Computed values

1. an isolated pair of neutral Ca and Ta atoms, lowest electronic state found, spin-unrestricted: scalar-relativistic r2SCAN net number of unpaired spins at a separation of 0.7 Å 1, net number of unpaired spins at a separation of 0.8 Å 1, net number of unpaired spins at a separation of 0.9 Å 3, net number of unpaired spins at a separation of 1 Å 1, net number of unpaired spins at a separation of 1.1 Å 3, net number of unpaired spins at a separation of 1.2 Å 3
2. pair of neutral As and Ru atoms in vacuum, different orbitals for different spins, lowest state found: scalar-relativistic CCSD(T) (remark: unlike r2SCAN's) net number of unpaired spins at a separation of 0.8 Å 1, net number of unpaired spins at a separation of 1 Å 1, net number of unpaired spins at a separation of 2 Å 1